DFT results

Task: estimate the r²SCAN result for an In atom (bonded to 5 O; 2.95 Å from the defect) at interstitial H (charge +1; as a hydroxyl; nearest metals Zn at 2.4 Å, In at 2.6 Å, Zn at 2.6 Å, Zn at 2.8 Å and In at 2.9 Å) in low-density a-InGaZnO4 model with ρ = 5.24 g·cm⁻³ (remark: such values missed their lab check, which had only other elements; a learned potential made the glass).
Answer: C_Q(¹¹⁵In) 125 MHz and asymmetry η_Q of the quadrupole coupling tensor 0.36